Task: estimate the GGA-PBEsol result for AlH3 [Pnnm] (-4.5% biaxial strain in the (010) plane).
Answer: energy relative to the unstrained cell 11.89 meV/atom and mean in-plane stress, positive in tension -4.611 GPa

Task: estimate the DFT-LDA result for ferroelectric lithium metaniobate [R3c, rhombohedral] (+3% biaxial strain parallel to (0001)).
Answer: energy relative to the unstrained cell 11.84 meV/atom and mean in-plane stress, positive in tension 6.328 GPa